Relaxed structures from a DFT study of an Al vacancy near the interface of pseudomorphic Al0.5Ga0.5N on GaN(0001)

They can include metastable forms and reference structures, such as a clean host or a free molecule. Learned potentials proposed many of the starting structures, and made any amorphous part.

A periodic cell (Al39Ga120N160, charge +4, net moment 1 μB), relaxed in r2SCAN:
319
Lattice="12.7344 0 0 0 11.0283 0 0 0 25.6158" pbc="T T T"
N 6.359 7.341 0.649
N 3.176 1.825 0.689
N 6.362 1.828 0.731
N 9.539 1.825 0.681
N 12.728 1.829 0.729
N 1.582 4.584 0.689
N 4.77 4.59 0.722
N 7.95 4.587 0.681
N 11.135 4.586 0.728
N 3.181 7.342 0.723
N 9.542 7.342 0.725
N 12.723 7.343 0.688
N 1.586 10.101 0.733
N 4.775 10.092 0.664
N 7.945 10.093 0.708
N 11.131 10.098 0.683
Ga 4.763 0.901 1.348
Ga 7.942 6.422 1.347
Ga 6.354 9.172 1.346
Ga 1.589 0.914 1.365
Ga 7.957 0.908 1.358
Ga 11.13 0.907 1.35
Ga 3.171 3.663 1.351
Ga 6.364 3.67 1.362
Ga 9.54 3.661 1.351
Ga 12.732 3.669 1.363
Ga 1.579 6.42 1.351
Ga 4.776 6.428 1.356
Ga 11.142 6.424 1.364
Ga 3.185 9.184 1.356
Ga 9.547 9.186 1.358
Ga 12.72 9.178 1.353
N 1.589 0.915 3.31
N 4.769 0.908 3.298
N 7.955 0.91 3.303
N 11.135 0.912 3.3
N 3.179 3.67 3.3
N 6.364 3.671 3.306
N 9.542 3.668 3.299
N 12.731 3.672 3.308
N 1.587 6.428 3.3
N 4.775 6.43 3.301
N 7.949 6.427 3.294
N 11.138 6.429 3.308
N 3.183 9.186 3.302
N 6.36 9.18 3.293
N 9.545 9.185 3.303
N 12.727 9.184 3.302
Ga 3.18 1.833 3.945
Ga 6.36 1.83 3.94
Ga 9.544 1.831 3.944
Ga 12.727 1.832 3.943
Ga 1.587 4.59 3.944
Ga 4.769 4.59 3.941
Ga 7.954 4.59 3.944
Ga 11.135 4.588 3.942
Ga 3.179 7.347 3.941
Ga 6.362 7.347 3.947
Ga 9.543 7.347 3.941
Ga 12.73 7.347 3.945
Ga 1.587 10.103 3.941
Ga 4.771 10.103 3.946
Ga 7.951 10.102 3.942
Ga 11.136 10.104 3.945
N 0 1.836 5.894
N 3.186 1.836 5.896
N 6.367 1.835 5.894
N 9.549 1.835 5.895
N 1.593 4.593 5.895
N 4.776 4.595 5.894
N 7.959 4.594 5.894
N 11.142 4.592 5.893
N 0.001 7.35 5.895
N 3.185 7.351 5.894
N 6.368 7.351 5.897
N 9.549 7.35 5.894
N 1.594 10.106 5.894
N 4.777 10.107 5.897
N 7.957 10.106 5.895
N 11.142 10.106 5.895
Ga 1.595 0.917 6.532
Ga 4.778 0.916 6.535
Ga 7.96 0.916 6.534
Ga 11.146 0.917 6.53
Ga 0.003 3.674 6.532
Ga 3.187 3.675 6.532
Ga 6.369 3.674 6.531
Ga 9.553 3.674 6.53
Ga 1.596 6.431 6.531
Ga 4.778 6.431 6.535
Ga 7.961 6.431 6.534
Ga 11.145 6.431 6.53
Ga 0.004 9.188 6.531
Ga 3.187 9.188 6.535
Ga 6.37 9.188 6.537
Ga 9.552 9.188 6.533
N 1.596 0.922 8.488
N 4.778 0.919 8.492
N 7.961 0.92 8.491
N 11.147 0.922 8.482
N 0.005 3.679 8.486
N 3.188 3.679 8.485
N 6.369 3.678 8.486
N 9.554 3.679 8.482
N 1.597 6.435 8.485
N 4.78 6.436 8.492
N 7.961 6.435 8.489
N 11.147 6.435 8.484
N 0.005 9.192 8.483
N 3.189 9.193 8.493
N 6.37 9.192 8.494
N 9.552 9.193 8.49
Ga 0.002 1.841 9.118
Ga 3.185 1.844 9.118
Ga 6.367 1.842 9.119
Ga 9.556 1.842 9.113
Ga 1.596 4.599 9.119
Ga 4.776 4.596 9.119
Ga 7.962 4.595 9.115
Ga 11.145 4.596 9.116
Ga 0.005 7.355 9.115
Ga 3.184 7.354 9.12
Ga 6.371 7.355 9.123
Ga 9.555 7.352 9.115
Ga 1.593 10.113 9.119
Ga 4.779 10.112 9.125
Ga 7.96 10.111 9.123
Ga 11.148 10.114 9.112
N 0.005 1.843 11.078
N 6.369 1.848 11.083
N 9.562 1.845 11.07
N 3.191 1.85 11.078
N 1.603 4.603 11.078
N 4.779 4.601 11.081
N 7.967 4.598 11.072
N 11.149 4.598 11.075
N 0.013 7.359 11.073
N 3.188 7.356 11.082
N 6.377 7.361 11.092
N 9.559 7.354 11.074
N 1.598 10.116 11.081
N 4.785 10.116 11.096
N 7.961 10.114 11.096
N 11.155 10.118 11.069
Ga 1.599 0.929 11.698
Ga 4.778 0.934 11.705
Ga 7.969 0.938 11.687
Ga 11.15 0.925 11.704
Ga 0.01 3.683 11.697
Ga 3.19 3.686 11.715
Ga 6.373 3.689 11.703
Ga 9.56 3.682 11.705
Ga 1.598 6.437 11.712
Ga 4.778 6.436 11.696
Ga 7.975 6.431 11.698
Ga 11.157 6.437 11.693
Ga 0.007 9.194 11.703
Ga 3.184 9.192 11.698
Ga 6.373 9.194 11.711
Ga 9.57 9.193 11.682
N 9.606 9.214 13.647
N 4.749 0.922 13.688
N 11.122 0.911 13.677
N 1.634 0.951 13.661
N 8 0.963 13.656
N 0.044 3.705 13.657
N 3.169 3.677 13.697
N 6.4 3.711 13.669
N 9.534 3.667 13.677
N 1.58 6.427 13.691
N 7.951 6.414 13.671
N 4.814 6.457 13.663
N 11.191 6.458 13.65
N 3.216 9.211 13.668
N 12.716 9.181 13.678
N 6.348 9.182 13.752
Al 9.572 1.857 14.247
Al 6.39 7.312 14.213
Al 0.014 7.361 14.245
Al 4.749 10.141 14.213
Ga 8.019 10.146 14.198
Al 11.165 10.122 14.241
Ga 0.009 1.853 14.258
Al 3.186 1.861 14.254
Ga 6.375 1.86 14.259
Al 1.6 4.606 14.254
Ga 4.785 4.614 14.287
Al 7.977 4.597 14.252
Ga 11.157 4.605 14.258
Ga 3.198 7.355 14.274
Ga 9.573 7.353 14.252
Ga 1.592 10.125 14.255
N 7.936 4.576 16.146
N 12.723 7.343 16.149
N 11.125 10.102 16.146
N 3.162 1.846 16.164
N 9.529 1.825 16.152
N 0.037 1.867 16.228
N 6.401 1.873 16.239
N 1.57 4.588 16.159
N 11.183 4.62 16.226
N 6.373 7.328 16.152
N 9.606 7.383 16.209
N 1.633 10.143 16.228
N 4.742 10.112 16.169
N 8.015 10.146 16.232
N 4.823 4.67 16.291
N 3.249 7.378 16.271
Ga 6.39 9.195 16.329
Al 1.598 0.941 16.776
Ga 11.149 0.924 16.778
Ga 4.774 0.955 16.77
Al 7.973 0.952 16.761
Al 0.01 3.688 16.782
Ga 3.186 3.706 16.792
Al 6.389 3.704 16.793
Ga 9.557 3.685 16.782
Ga 1.593 6.434 16.777
Ga 8.002 6.423 16.825
Al 11.165 6.44 16.777
Al 4.833 6.495 16.823
Ga 0.003 9.191 16.766
Al 3.175 9.2 16.773
Al 9.589 9.185 16.754
N 4.734 0.935 18.748
N 1.63 0.96 18.683
N 7.991 0.953 18.674
N 0.045 3.701 18.685
N 6.407 3.7 18.701
N 8.113 6.308 18.702
N 11.216 6.455 18.676
N 3.17 9.217 18.68
N 9.626 9.196 18.665
N 12.71 9.164 18.74
N 11.119 0.888 18.753
N 9.544 3.634 18.751
N 3.171 3.71 18.765
N 1.565 6.416 18.75
N 4.893 6.571 18.857
Ga 0.001 1.86 19.325
Al 3.146 1.9 19.323
Ga 6.374 1.858 19.343
Al 9.591 1.86 19.318
Al 1.579 4.6 19.332
Al 7.986 4.586 19.304
Ga 11.157 4.606 19.31
Ga 9.568 7.317 19.296
Al 12.727 7.349 19.32
Al 11.191 10.105 19.318
Ga 1.524 10.151 19.328
Ga 4.814 4.569 19.384
Ga 3.068 7.407 19.379
Al 4.423 10.298 19.426
Ga 8.301 10.278 19.398
N 5.732 7.489 19.526
N 5.873 7.396 20.791
N 3.129 1.806 21.21
N 9.502 1.784 21.207
N 7.911 4.542 21.211
N 1.538 4.566 21.222
N 12.685 7.334 21.211
N 4.696 10.104 21.213
N 7.971 10.097 21.249
N 11.089 10.073 21.207
N 0.016 1.847 21.285
N 6.388 1.845 21.291
N 4.78 4.561 21.315
N 11.161 4.603 21.282
N 3.133 7.371 21.303
N 9.592 7.363 21.274
N 1.602 10.127 21.283
Ga 6.317 9.22 21.789
Al 1.573 0.918 21.875
Al 7.947 0.935 21.884
Ga 11.134 0.896 21.872
Ga 4.745 0.954 21.898
Ga 3.127 3.64 21.89
Ga 9.568 3.619 21.87
Al 6.359 3.662 21.892
Al 12.723 3.663 21.869
Al 4.612 6.339 21.863
Ga 8.207 6.257 21.922
Ga 1.519 6.402 21.893
Al 11.176 6.417 21.866
Al 3.129 9.182 21.903
Al 9.571 9.165 21.884
Ga 12.709 9.176 21.879
N 4.801 6.444 23.712
N 6.317 9.132 23.723
N 1.617 0.931 23.758
N 4.73 0.886 23.823
N 7.981 0.917 23.753
N 11.098 0.887 23.817
N 3.135 3.642 23.829
N 9.504 3.639 23.814
N 0.023 3.686 23.757
N 6.393 3.678 23.765
N 1.542 6.4 23.83
N 7.912 6.398 23.785
N 11.166 6.443 23.753
N 3.201 9.202 23.764
N 9.574 9.2 23.752
N 12.687 9.16 23.822
Al 3.163 1.823 24.422
Ga 6.362 1.823 24.416
Al 9.541 1.817 24.412
Ga 12.728 1.833 24.405
Al 1.571 4.578 24.419
Ga 4.768 4.577 24.404
Al 7.943 4.555 24.42
Ga 11.141 4.584 24.406
Ga 3.168 7.346 24.406
Al 6.344 7.332 24.38
Al 12.719 7.342 24.419
Ga 9.567 7.357 24.416
Ga 1.577 10.111 24.414
Al 4.756 10.091 24.394
Ga 7.951 10.091 24.389
Al 11.133 10.103 24.413

A periodic cell (Al39Ga120N160, charge +4, net moment 1 μB), relaxed in r2SCAN:
319
Lattice="12.7344 0 0 0 11.0283 0 0 0 25.6158" pbc="T T T"
N 3.169 1.833 0.691
N 6.355 1.837 0.734
N 9.532 1.837 0.687
N 12.72 1.836 0.733
N 1.573 4.59 0.691
N 4.761 4.597 0.724
N 7.94 4.603 0.664
N 11.128 4.595 0.732
N 3.171 7.348 0.725
N 6.349 7.35 0.651
N 9.527 7.348 0.712
N 12.713 7.349 0.688
N 1.577 10.107 0.735
N 4.761 10.105 0.689
N 7.944 10.108 0.733
N 11.123 10.105 0.685
Ga 1.581 0.92 1.376
Ga 4.755 0.916 1.368
Ga 7.951 0.924 1.38
Ga 11.122 0.914 1.363
Ga 3.161 3.671 1.362
Ga 6.359 3.682 1.367
Ga 9.527 3.675 1.357
Ga 12.724 3.676 1.376
Ga 1.568 6.426 1.361
Ga 4.767 6.436 1.367
Ga 7.933 6.43 1.357
Ga 11.129 6.435 1.37
Ga 3.171 9.189 1.374
Ga 6.346 9.18 1.361
Ga 9.544 9.188 1.372
Ga 12.712 9.185 1.365
N 1.583 0.919 3.314
N 4.764 0.916 3.308
N 7.95 0.918 3.315
N 11.129 0.917 3.306
N 3.173 3.675 3.305
N 6.36 3.678 3.306
N 9.535 3.676 3.301
N 12.724 3.677 3.314
N 1.579 6.432 3.304
N 4.769 6.435 3.306
N 7.944 6.433 3.298
N 11.13 6.435 3.309
N 3.176 9.189 3.311
N 6.356 9.185 3.301
N 9.541 9.188 3.309
N 12.721 9.188 3.307
Ga 6.356 1.839 3.95
Ga 4.766 4.595 3.948
Ga 11.13 4.595 3.949
Ga 3.173 7.35 3.948
Ga 1.581 10.108 3.949
Ga 3.174 1.838 3.953
Ga 9.542 1.84 3.952
Ga 12.723 1.837 3.95
Ga 1.583 4.595 3.951
Ga 7.949 4.596 3.952
Ga 9.538 7.35 3.95
Ga 6.358 7.351 3.955
Ga 12.724 7.352 3.951
Ga 4.767 10.108 3.953
Ga 7.948 10.106 3.95
Ga 11.133 10.109 3.953
N 3.179 1.839 5.902
N 6.362 1.84 5.901
N 9.546 1.841 5.902
N 12.729 1.838 5.9
N 1.587 4.595 5.901
N 4.771 4.596 5.9
N 7.953 4.598 5.902
N 11.136 4.596 5.901
N 3.18 7.351 5.899
N 6.363 7.352 5.904
N 9.543 7.351 5.902
N 12.729 7.352 5.901
N 1.587 10.109 5.899
N 4.772 10.109 5.902
N 7.953 10.108 5.901
N 11.136 10.109 5.902
Ga 1.587 0.919 6.532
Ga 4.771 0.92 6.532
Ga 7.954 0.92 6.53
Ga 11.138 0.92 6.531
Ga 3.179 3.677 6.532
Ga 6.362 3.678 6.534
Ga 9.545 3.678 6.534
Ga 12.73 3.676 6.531
Ga 1.588 6.433 6.531
Ga 4.77 6.433 6.535
Ga 7.954 6.434 6.538
Ga 11.137 6.434 6.534
Ga 3.178 9.19 6.531
Ga 6.362 9.19 6.535
Ga 9.546 9.189 6.534
Ga 12.731 9.19 6.531
N 1.592 0.92 8.492
N 4.775 0.92 8.49
N 7.958 0.921 8.491
N 11.143 0.921 8.488
N 0.001 3.678 8.492
N 3.184 3.678 8.49
N 6.368 3.679 8.498
N 9.549 3.679 8.495
N 1.593 6.434 8.489
N 4.777 6.435 8.498
N 7.959 6.434 8.501
N 11.142 6.436 8.498
N 0.002 9.191 8.489
N 3.183 9.191 8.491
N 6.366 9.19 8.496
N 9.551 9.189 8.497
Ga 0.001 1.839 9.112
Ga 3.184 1.841 9.111
Ga 6.365 1.838 9.111
Ga 9.553 1.839 9.107
Ga 1.594 4.598 9.112
Ga 4.772 4.595 9.114
Ga 7.96 4.597 9.118
Ga 11.145 4.595 9.111
Ga 0.006 7.355 9.11
Ga 3.182 7.354 9.113
Ga 6.368 7.354 9.118
Ga 9.551 7.352 9.118
Ga 1.593 10.11 9.114
Ga 4.773 10.112 9.11
Ga 7.958 10.112 9.11
Ga 11.148 10.112 9.107
N 0.005 1.839 11.08
N 3.189 1.844 11.077
N 6.367 1.839 11.082
N 9.559 1.84 11.074
N 1.601 4.601 11.08
N 4.776 4.596 11.085
N 7.964 4.6 11.1
N 11.149 4.594 11.082
N 0.014 7.356 11.077
N 3.187 7.353 11.082
N 6.377 7.354 11.1
N 9.554 7.351 11.103
N 1.597 10.109 11.083
N 4.778 10.113 11.078
N 7.962 10.114 11.081
N 11.155 10.114 11.073
Ga 1.599 0.92 11.689
Ga 4.773 0.922 11.696
Ga 7.965 0.928 11.683
Ga 11.151 0.922 11.695
Ga 0.012 3.677 11.687
Ga 3.185 3.677 11.704
Ga 6.362 3.674 11.688
Ga 9.563 3.672 11.691
Ga 1.601 6.435 11.705
Ga 4.772 6.432 11.687
Ga 7.963 6.434 11.699
Ga 11.165 6.432 11.679
Ga 0.008 9.192 11.699
Ga 3.188 9.19 11.694
Ga 6.368 9.204 11.689
Ga 9.562 9.206 11.673
N 9.599 9.228 13.65
N 1.633 0.938 13.658
N 4.747 0.906 13.68
N 7.999 0.947 13.654
N 11.126 0.907 13.678
N 0.045 3.699 13.657
N 3.165 3.665 13.693
N 6.393 3.691 13.667
N 9.537 3.655 13.68
N 1.584 6.42 13.695
N 11.205 6.45 13.657
N 4.81 6.451 13.664
N 3.223 9.2 13.668
N 6.343 9.192 13.679
N 12.717 9.174 13.683
N 7.941 6.421 13.768
Ga 0.016 1.843 14.247
Al 3.188 1.843 14.241
Ga 6.368 1.829 14.245
Al 9.568 1.833 14.233
Al 7.968 4.549 14.2
Al 1.603 4.599 14.246
Ga 11.163 4.591 14.243
Al 0.031 7.36 14.244
Al 6.339 7.386 14.195
Ga 9.619 7.386 14.184
Al 4.772 10.121 14.234
Ga 7.973 10.125 14.23
Al 11.169 10.123 14.235
Ga 4.777 4.602 14.263
Ga 3.199 7.352 14.274
Ga 1.604 10.113 14.253
N 9.531 1.823 16.146
N 4.745 10.095 16.145
N 11.13 10.094 16.146
N 3.156 1.827 16.151
N 0.042 1.86 16.222
N 6.401 1.853 16.228
N 1.569 4.582 16.157
N 7.934 4.56 16.161
N 11.182 4.615 16.226
N 12.73 7.334 16.158
N 6.346 7.364 16.154
N 9.615 7.383 16.232
N 1.639 10.122 16.232
N 8.012 10.138 16.21
N 4.821 4.634 16.269
Ga 7.982 6.443 16.291
N 3.267 7.355 16.285
Ga 6.377 9.222 16.73
Al 9.574 9.22 16.744
Al 1.601 0.92 16.77
Ga 4.762 0.919 16.763
Al 7.975 0.932 16.758
Ga 11.158 0.921 16.76
Al 0.018 3.676 16.773
Ga 3.174 3.673 16.768
Al 6.362 3.663 16.765
Ga 9.577 3.663 16.755
Ga 1.613 6.425 16.781
Al 4.843 6.445 16.807
Al 11.183 6.428 16.753
Ga 0.012 9.19 16.773
Al 3.198 9.192 16.783
N 1.618 0.933 18.675
N 4.71 0.911 18.744
N 11.134 0.91 18.735
N 8.013 0.964 18.674
N 9.537 3.65 18.735
N 0.033 3.704 18.68
N 3.134 3.655 18.746
N 6.371 3.652 18.676
N 11.209 6.442 18.666
N 3.217 9.197 18.694
N 9.605 9.249 18.661
N 6.34 9.489 18.657
N 1.603 6.409 18.758
N 4.944 6.473 18.843
N 12.706 9.163 18.751
Al 3.143 1.828 19.318
Ga 6.346 1.76 19.32
Al 9.592 1.804 19.313
Ga 0.019 1.852 19.323
Al 1.578 4.591 19.331
Ga 11.169 4.587 19.337
Al 0.06 7.354 19.32
Ga 1.587 10.121 19.328
Al 4.701 10.145 19.33
Ga 8.012 10.156 19.322
Al 11.192 10.155 19.318
Al 7.937 4.195 19.42
Ga 4.747 4.457 19.375
Ga 3.159 7.393 19.386
Ga 9.899 7.559 19.402
N 6.146 6.751 19.509
N 6.142 6.917 20.773
N 3.115 1.799 21.208
N 9.516 1.82 21.2
N 7.906 4.536 21.205
N 1.529 4.567 21.218
N 12.662 7.327 21.203
N 9.547 7.37 21.245
N 4.707 10.079 21.213
N 11.088 10.081 21.202
N 0.016 1.85 21.282
N 6.384 1.839 21.278
N 4.756 4.541 21.295
N 11.157 4.609 21.282
N 3.146 7.369 21.312
N 1.604 10.118 21.285
N 7.991 10.14 21.273
Ga 7.966 6.376 21.797
Al 1.566 0.906 21.879
Ga 11.136 0.908 21.88
Ga 4.718 0.952 21.888
Al 7.976 0.964 21.879
Ga 3.102 3.627 21.896
Al 6.327 3.644 21.904
Ga 9.573 3.647 21.9
Al 12.724 3.663 21.878
Al 4.599 6.337 21.867
Ga 1.518 6.408 21.894
Al 11.152 6.409 21.888
Al 3.143 9.187 21.901
Al 9.55 9.217 21.894
Ga 12.71 9.18 21.878
Ga 6.339 9.504 21.952
N 4.794 6.45 23.709
N 7.88 6.42 23.722
N 1.608 0.935 23.759
N 4.723 0.894 23.82
N 7.98 0.935 23.752
N 11.089 0.894 23.818
N 3.124 3.649 23.828
N 0.013 3.693 23.758
N 6.383 3.686 23.76
N 9.496 3.655 23.819
N 1.529 6.407 23.827
N 11.149 6.453 23.752
N 3.197 9.209 23.768
N 6.314 9.169 23.797
N 9.57 9.206 23.754
N 12.68 9.165 23.817
Al 3.152 1.829 24.43
Ga 6.357 1.831 24.426
Al 9.536 1.832 24.426
Ga 12.723 1.838 24.418
Al 1.561 4.587 24.429
Ga 4.757 4.585 24.415
Al 7.932 4.588 24.402
Ga 11.135 4.594 24.422
Al 6.334 7.338 24.389
Ga 3.158 7.355 24.414
Ga 9.533 7.353 24.401
Al 12.707 7.351 24.426
Ga 1.569 10.113 24.421
Al 4.724 10.111 24.438
Ga 7.976 10.12 24.435
Al 11.131 10.107 24.422

A periodic cell (Al39Ga120N160, charge +3), relaxed in r2SCAN:
319
Lattice="12.7344 0 0 0 11.0283 0 0 0 25.6158" pbc="T T T"
N 0.006 1.854 0.729
N 3.186 1.857 0.686
N 6.371 1.859 0.733
N 9.553 1.852 0.686
N 1.595 4.609 0.683
N 4.782 4.623 0.707
N 7.961 4.612 0.678
N 11.149 4.61 0.728
N 0.004 7.365 0.686
N 3.198 7.366 0.711
N 6.37 7.366 0.65
N 9.555 7.365 0.729
N 1.599 10.126 0.733
N 4.781 10.124 0.679
N 7.962 10.124 0.726
N 11.146 10.122 0.688
Ga 6.365 9.2 1.35
Ga 1.601 0.939 1.369
Ga 4.772 0.932 1.357
Ga 7.968 0.938 1.367
Ga 11.142 0.931 1.355
Ga 0.01 3.692 1.367
Ga 3.184 3.693 1.352
Ga 6.373 3.699 1.363
Ga 9.551 3.687 1.355
Ga 1.594 6.444 1.351
Ga 7.954 6.446 1.351
Ga 11.156 6.447 1.369
Ga 4.789 6.455 1.362
Ga -0.001 9.202 1.358
Ga 3.195 9.207 1.361
Ga 9.561 9.21 1.367
N 1.597 0.93 3.311
N 4.776 0.926 3.303
N 7.961 0.928 3.309
N 11.143 0.927 3.302
N 0.006 3.687 3.31
N 3.188 3.687 3.299
N 6.369 3.689 3.305
N 9.549 3.685 3.301
N 1.596 6.442 3.298
N 4.782 6.445 3.303
N 7.957 6.442 3.297
N 11.147 6.444 3.31
N 0.002 9.198 3.304
N 3.189 9.198 3.305
N 6.367 9.195 3.296
N 9.553 9.2 3.308
Ga 0.002 1.846 3.944
Ga 3.187 1.849 3.948
Ga 6.368 1.848 3.943
Ga 9.553 1.847 3.946
Ga 1.597 4.605 3.947
Ga 4.777 4.606 3.947
Ga 7.961 4.605 3.948
Ga 11.144 4.603 3.943
Ga 0.005 7.361 3.947
Ga 3.187 7.36 3.945
Ga 9.551 7.36 3.943
Ga 1.595 10.117 3.944
Ga 4.779 10.116 3.947
Ga 7.959 10.116 3.943
Ga 11.146 10.118 3.946
Ga 6.37 7.361 3.95
N 0 1.84 5.896
N 3.185 1.843 5.9
N 6.367 1.843 5.896
N 9.551 1.84 5.896
N 1.595 4.599 5.901
N 4.776 4.6 5.9
N 7.958 4.599 5.9
N 11.142 4.597 5.895
N 0.003 7.354 5.899
N 3.186 7.354 5.899
N 6.366 7.354 5.902
N 9.549 7.353 5.896
N 1.595 10.111 5.897
N 4.776 10.11 5.9
N 7.956 10.11 5.896
N 11.143 10.112 5.896
Ga 1.592 0.921 6.528
Ga 4.776 0.921 6.528
Ga 7.959 0.921 6.527
Ga 11.142 0.921 6.529
Ga 0 3.677 6.527
Ga 3.186 3.679 6.534
Ga 6.365 3.678 6.534
Ga 9.551 3.677 6.527
Ga 1.594 6.436 6.534
Ga 4.775 6.435 6.538
Ga 7.958 6.436 6.534
Ga 11.142 6.434 6.527
Ga 0 9.193 6.528
Ga 3.184 9.19 6.534
Ga 6.368 9.191 6.535
Ga 9.55 9.192 6.527
N 1.59 0.915 8.488
N 4.774 0.913 8.486
N 7.956 0.914 8.486
N 11.14 0.915 8.485
N 3.186 3.673 8.496
N 6.361 3.672 8.498
N 9.549 3.671 8.483
N 12.732 3.672 8.486
N 1.594 6.432 8.496
N 4.773 6.429 8.504
N 7.954 6.431 8.495
N 11.14 6.429 8.485
N 3.182 9.182 8.499
N 6.365 9.182 8.496
N 9.549 9.187 8.485
N 12.731 9.188 8.485
Ga 3.183 1.83 9.11
Ga 6.365 1.828 9.113
Ga 9.55 1.833 9.111
Ga 12.729 1.833 9.112
Ga 1.587 4.59 9.108
Ga 4.773 4.593 9.127
Ga 7.962 4.589 9.109
Ga 11.139 4.59 9.111
Ga 3.183 7.346 9.129
Ga 6.365 7.346 9.127
Ga 9.55 7.35 9.111
Ga 12.73 7.351 9.107
Ga 1.585 10.105 9.112
Ga 4.775 10.106 9.112
Ga 7.959 10.104 9.113
Ga 11.14 10.106 9.111
N 3.183 1.823 11.074
N 6.363 1.819 11.081
N 9.548 1.826 11.073
N 12.725 1.826 11.077
N 1.586 4.584 11.072
N 4.77 4.59 11.116
N 7.963 4.582 11.069
N 11.135 4.584 11.074
N 3.185 7.338 11.119
N 6.359 7.339 11.111
N 9.548 7.345 11.074
N 12.73 7.346 11.069
N 1.582 10.098 11.079
N 4.775 10.103 11.076
N 7.955 10.097 11.077
N 11.138 10.1 11.074
Ga 1.582 0.91 11.691
Ga 4.771 0.907 11.709
Ga 7.962 0.903 11.698
Ga 11.135 0.906 11.706
Ga 3.164 3.654 11.69
Ga 6.381 3.655 11.68
Ga 9.55 3.659 11.704
Ga 12.724 3.664 11.691
Ga 1.57 6.416 11.69
Ga 4.776 6.423 11.725
Ga 7.971 6.414 11.695
Ga 11.138 6.422 11.69
Ga 3.18 9.198 11.688
Ga 6.365 9.192 11.7
Ga 9.548 9.182 11.699
Ga 12.723 9.18 11.702
N 6.412 3.659 13.645
N 11.168 6.432 13.649
N 1.609 0.925 13.655
N 4.741 0.881 13.694
N 7.99 0.91 13.668
N 11.105 0.885 13.681
N 3.131 3.626 13.673
N 9.519 3.635 13.677
N 0.022 3.68 13.654
N 1.537 6.396 13.672
N 7.947 6.391 13.664
N 3.207 9.219 13.66
N 6.337 9.17 13.679
N 9.571 9.196 13.664
N 12.693 9.158 13.681
N 4.803 6.433 13.832
Al 3.17 1.805 14.245
Ga 4.774 4.479 14.194
Al 1.574 4.575 14.241
Al 7.97 4.575 14.247
Al 12.71 7.341 14.245
Ga 3.098 7.386 14.2
Al 6.449 7.372 14.211
Ga 6.376 1.804 14.262
Al 9.549 1.82 14.256
Ga 12.72 1.827 14.258
Ga 11.134 4.579 14.26
Ga 9.561 7.338 14.267
Ga 1.567 10.109 14.257
Al 4.781 10.094 14.263
Ga 7.959 10.092 14.283
Al 11.131 10.097 14.253
N 7.922 4.546 16.136
Al 4.778 6.411 16.105
N 6.374 7.314 16.132
N 12.699 7.319 16.149
N 0.019 1.844 16.227
N 3.146 1.799 16.154
N 6.394 1.83 16.235
N 9.505 1.787 16.16
N 1.556 4.564 16.151
N 4.801 4.567 16.217
N 11.164 4.594 16.227
N 3.196 7.365 16.225
N 9.585 7.357 16.218
N 1.612 10.115 16.228
N 4.753 10.056 16.19
N 11.096 10.075 16.158
N 7.95 10.079 16.281
Al 1.577 0.912 16.771
Ga 4.768 0.902 16.776
Al 7.956 0.887 16.791
Ga 11.127 0.898 16.789
Ga 9.537 3.648 16.789
Ga 3.16 3.652 16.754
Al 6.388 3.658 16.758
Al 12.723 3.664 16.781
Ga 1.568 6.412 16.758
Ga 7.973 6.39 16.847
Al 11.137 6.417 16.782
Ga 6.34 9.1 16.821
Al 3.174 9.19 16.768
Al 9.548 9.162 16.792
Ga 12.711 9.173 16.776
N 1.609 0.949 18.675
N 7.985 0.883 18.699
N 0.042 3.697 18.681
N 3.146 3.655 18.735
N 6.425 3.664 18.669
N 8.069 6.313 18.717
N 1.562 6.413 18.736
N 11.203 6.437 18.678
N 3.19 9.243 18.68
N 9.582 9.189 18.698
N 4.739 0.904 18.754
N 11.114 0.879 18.757
N 9.53 3.601 18.755
N 12.695 9.164 18.75
N 6.268 9.056 18.932
Al 3.146 1.811 19.319
Ga 6.404 1.787 19.335
Al 9.557 1.808 19.322
Ga 12.717 1.853 19.325
Al 1.572 4.591 19.328
Al 7.995 4.602 19.297
Ga 11.138 4.59 19.308
Ga 9.538 7.314 19.288
Al 12.687 7.352 19.318
Al 11.133 10.097 19.327
Ga 1.526 10.164 19.331
Ga 4.808 4.249 19.395
Ga 2.898 7.546 19.413
Ga 8.024 10.085 19.384
Al 4.681 10.168 19.372
N 5.897 7.829 19.546
N 6.026 7.694 20.808
N 9.525 1.82 21.216
N 3.138 1.859 21.206
N 1.553 4.597 21.211
N 7.933 4.573 21.208
N 4.82 4.652 21.239
N 12.711 7.353 21.208
N 11.111 10.095 21.22
N 4.698 10.17 21.238
N 0.028 1.871 21.284
N 6.4 1.885 21.289
N 11.177 4.629 21.28
N 3.172 7.41 21.273
N 9.612 7.394 21.278
N 1.613 10.155 21.283
N 8.02 10.17 21.316
Al 4.714 6.458 21.783
Al 1.584 0.95 21.875
Ga 11.143 0.917 21.874
Ga 4.749 0.987 21.892
Al 7.982 0.965 21.888
Ga 9.588 3.644 21.869
Ga 3.134 3.689 21.885
Al 6.4 3.696 21.885
Al 12.732 3.686 21.867
Ga 8.231 6.293 21.921
Ga 1.543 6.426 21.895
Al 11.189 6.445 21.865
Al 9.576 9.212 21.89
Ga 12.721 9.204 21.879
Al 3.167 9.258 21.902
Ga 6.361 9.373 21.878
N 4.839 6.495 23.655
N 4.743 0.928 23.826
N 11.113 0.916 23.822
N 1.635 0.964 23.757
N 7.996 0.965 23.766
N 0.043 3.717 23.753
N 3.16 3.687 23.813
N 6.404 3.72 23.752
N 9.521 3.674 23.815
N 1.568 6.432 23.823
N 7.93 6.434 23.786
N 11.188 6.472 23.751
N 3.219 9.235 23.764
N 6.335 9.192 23.787
N 9.595 9.23 23.767
N 12.706 9.188 23.823
Ga 0.008 1.861 24.408
Al 3.181 1.859 24.421
Ga 6.375 1.86 24.418
Al 9.557 1.852 24.419
Al 1.588 4.61 24.419
Ga 4.79 4.631 24.389
Al 7.96 4.592 24.42
Ga 11.158 4.614 24.408
Al 0.003 7.373 24.42
Ga 3.199 7.38 24.393
Al 6.368 7.378 24.382
Ga 9.587 7.39 24.42
Ga 1.592 10.139 24.416
Al 4.768 10.135 24.415
Ga 7.98 10.138 24.412
Al 11.149 10.13 24.419
